First-principles data

[DFT (PBE)] ScInN2 (space group R-3m) (remark: doubtful): electron effective mass = 0.21 m0